Simulation summary

crystal; space group; case; theory; remark; result
Bi3SbTe6; -; sheet; PBE; -; "calculated maximum bandgap in the neighbourhood of the Fermi energy 0.888 eV; calculated HOMO-LUMO energy gap ΔEHL 0.888 eV"
fcc Pd; -; (111) face, 13.4 Å film; PBE; -; mean density of states in a window of roughly ±0.2 eV centred on EF 2.349 states/eV per atom
trigonal Cu2Al3; P-3m1; In incorporated on the Cu sublattice, 1 in 12; PET-OMat-S (machine-learned potential); -; substitution energy E_sub 2.5 eV
cubic Ti3AlN; Pm-3m; -; PBE; -; "mean density of states in a window of roughly ±0.4 eV centred on EF 0.948 states/eV per atom; maximum phonon frequency at Γ (simulation cell) 627.0 cm⁻¹"
BiSb3Se2Te4; -; sheet; PBEsol; -; "lattice parameter a 4.173 Å; unit-cell edge length b 7.235 Å; out-of-plane distance between the outermost atoms 7.088 Å"
trigonal TiMoSeTe3; P3m1; -; rev-vdW-DF2; -; lattice parameter a 3.574 Å
hexagonal Ti3Cr2MoN6; P-6; -; AM05; doubtful: it includes the strain energy of another functional's geometry; formation energy referenced to the P-6 phases of TiMoN2 and TiCrN2 5.272 meV/atom
Sn2Ge2S7Se; P3m1; -; PET-OMAD-S+D3(BJ) (machine-learned potential); -; heat of formation -0.5 eV per atom
trigonal HfZrSe2Te2; P3m1; neutral Zr on the Hf site, 24-atom cell; PBEsol; -; mean density of states in a window of roughly ±0.4 eV centred on EF 0.244 states/eV per atom
orthorhombic Ta3V2C5; Immm; -; PBEsol; -; mean density of states in a window of roughly ±0.2 eV centred on EF 0.436 states/eV per atom
monoclinic CSi3; Pm; neutral Si-site vacancy (site 2 of 9), 24-atom cell; RPBE; -; mean density of states in a window of roughly ±0.4 eV centred on EF 0.186 states/eV per atom
tetragonal Y2PCl3; P4/mmm; O incorporated on the P sublattice, 1 in 4; revPBE; -; mean density of states in a window of roughly ±0.4 eV centred on EF 0.143 states/eV per atom